Simulation summary

CaSnO3 (space group R-3c) was studied in r²SCAN, where its shortest Sn–O bond length equals 2.05 Å and its shortest Ca–O bond length equals 2.30 Å.

Within r²SCAN+rVV10, NiLa2Se (space group Cmcm) is found to have a shortest Ni–Ni distance of 2.69 Å, a shortest La–Ni bond length of 2.94 Å and a shortest La–Se bond length of 3.00 Å.

TaI2Br3 (space group Pmmn) was studied in r²SCAN+rVV10, where its shortest Ta–Br bond length equals 2.42 Å and its shortest Ta–I bond length equals 2.64 Å.

Ga5RhSc3 (space group Amm2) was studied in r²SCAN, where its shortest Rh–Ga bond length equals 2.50 Å, its shortest Ga–Ga distance equals 2.57 Å and its shortest Sc–Ga bond length equals 2.81 Å.

Within r²SCAN, Cs2NaIF6 (space group P-1) is found to have a shortest I–F bond length of 2.03 Å, a shortest Na–F bond length of 2.24 Å and a shortest Cs–F bond length of 2.98 Å.

Within r²SCAN, NaAcH2F6 (space group C2/c) is found to have a shortest H–F bond length of 1.08 Å, a shortest Na–F bond length of 2.23 Å and a shortest Ac–F bond length of 2.52 Å.

Within r²SCAN+U, K(UO2)2(C2O4)2(OH)·2H2O (space group P21/m) is found to have a shortest H–O bond length of 0.97 Å, a shortest C–O bond length of 1.25 Å, a shortest U–O bond length of 1.77 Å and a shortest K–O bond length of 2.80 Å.

Within r²SCAN, MnPt2Ag (space group P4/mmm) is found to have a shortest Mn–Pt bond length of 2.68 Å and a shortest Ag–Ag distance of 2.82 Å.

Within r²SCAN+U, CeAgCs2I6 (space group Fm-3m) is found to have a shortest Ag–I bond length of 3.02 Å, a shortest Ce–I bond length of 3.12 Å and a shortest Cs–I bond length of 4.35 Å.

Within r²SCAN+rVV10, Ce3LiK4Se8 (space group R-3m) is found to have a shortest Ce–Se bond length of 2.88 Å, a shortest Li–Se bond length of 2.94 Å and a shortest K–Se bond length of 3.26 Å.

Within r²SCAN, Ga3AuNb12 (space group Pmmm) is found to have a shortest Nb–Nb distance of 2.53 Å, a shortest Nb–Ga bond length of 2.87 Å and a shortest Nb–Au bond length of 2.88 Å.

Within r²SCAN, Y2Pd6Ge (space group P-3m1) is found to have a shortest Pd–Ge bond length of 2.45 Å and a shortest Y–Pd bond length of 2.94 Å.

Within r²SCAN+U, Ni2Fe3W(PO4)6 (space group R3) is found to have a shortest P–O bond length of 1.50 Å, a shortest Fe–O bond length of 1.91 Å, a shortest W–O bond length of 1.91 Å and a shortest Ni–O bond length of 2.08 Å.

InCl5 (space group P2/m) was studied in r²SCAN+rVV10, where its shortest Cl–Cl distance equals 2.00 Å and its shortest In–Cl bond length equals 2.51 Å.

Within r²SCAN, Ni4La5 (space group C2/m) is found to have a shortest Ni–Ni distance of 2.56 Å and a shortest La–Ni bond length of 2.80 Å.

Within r²SCAN, Nb2VGe6 (space group C222) is found to have a shortest V–Ge bond length of 2.61 Å, a shortest Ge–Ge distance of 2.62 Å and a shortest Nb–Ge bond length of 2.67 Å.

AlZrSi (space group Cmcm) was studied in r²SCAN, where its shortest Al–Si bond length equals 2.58 Å and its shortest Zr–Si bond length equals 2.71 Å.

Within r²SCAN+U, CoNa2Cl2F2 (space group C2/m) is found to have a shortest Co–F bond length of 1.97 Å, a shortest Na–F bond length of 2.25 Å and a shortest Co–Cl bond length of 2.51 Å.

Within r²SCAN, Co4SrB4 (space group P42/n) is found to have a shortest B–B distance of 1.79 Å, a shortest Co–B bond length of 1.98 Å and a shortest Sr–B bond length of 2.79 Å.

Within r²SCAN, Sr2Mg3Zn6 (space group Cmmm) is found to have a shortest Zn–Zn distance of 2.37 Å, a shortest Mg–Zn bond length of 2.77 Å and a shortest Sr–Zn bond length of 3.44 Å.

Ti2Au2Ga (space group Cmmm) was studied in r²SCAN, where its shortest Ti–Ga bond length equals 2.77 Å and its shortest Ti–Au bond length equals 2.81 Å.

Within r²SCAN+rVV10, Pu2TlBr6 (space group P-31m) is found to have a shortest Pu–Br bond length of 2.94 Å and a shortest Tl–Br bond length of 3.28 Å.

Ga2Co3Dy (space group P6/mmm) was studied in r²SCAN, where its shortest Co–Co distance equals 2.40 Å, its shortest Co–Ga bond length equals 2.45 Å and its shortest Dy–Co bond length equals 2.81 Å.

Within r²SCAN, Y5Lu3O12 (space group P1) is found to have a shortest Lu–O bond length of 2.20 Å and a shortest Y–O bond length of 2.23 Å.

AuScSi (space group P63mc) was studied in r²SCAN, where its shortest Au–Si bond length equals 2.54 Å and its shortest Sc–Au bond length equals 2.81 Å.

In3Ta2Ti4N3 (space group C2/c) was studied in r²SCAN, where its shortest Ti–N bond length equals 2.09 Å, its shortest Ta–N bond length equals 2.12 Å and its shortest Ti–In bond length equals 2.98 Å.

Ag2IrMg8 (space group C2/m) was studied in r²SCAN, where its shortest Mg–Ir bond length equals 2.65 Å and its shortest Mg–Ag bond length equals 2.81 Å.

SnCo2TlCl8 (space group R-3) was studied in r²SCAN+U+rVV10, where its shortest Co–Cl bond length equals 2.20 Å, its shortest Sn–Cl bond length equals 2.61 Å and its shortest Tl–Cl bond length equals 3.57 Å.

InVP2O8 (space group C2/m) was studied in r²SCAN+U, where its shortest P–O bond length equals 1.52 Å, its shortest V–O bond length equals 1.92 Å and its shortest In–O bond length equals 2.09 Å.

Within r²SCAN, Zn5Au2Co (space group I4/mmm) is found to have a shortest Co–Zn bond length of 2.58 Å, a shortest Zn–Zn distance of 2.58 Å and a shortest Au–Zn bond length of 2.66 Å.

FeTlRb2O4 (space group I-4) was studied in r²SCAN+U, where its shortest Fe–O bond length equals 1.88 Å, its shortest Tl–O bond length equals 2.15 Å and its shortest Rb–O bond length equals 2.80 Å.

Y4ZnAl12 (space group Im-3m) was studied in r²SCAN, where its shortest Zn–Al bond length equals 2.64 Å, its shortest Al–Al distance equals 2.75 Å and its shortest Y–Al bond length equals 3.06 Å.